Formula & Space group & Functional & Hill shear modulus [GPa] & E$_{VRH}$ [GPa] & Poisson's ratio (Voigt–Reuss–Hill average) & Polycrystalline P-wave velocity [km/s] & Transverse sound velocity v$_{t}$ of the polycrystalline aggregate [km/s] & Θ$_{D}$ (elastic) [K] \\
\hline
CdMnTe2 & P-4m2 & MACE-MPA-0 (machine-learned potential) & 12.78 & 34.42 & 0.347 & 3.290 & 1.593 & 163.2 \\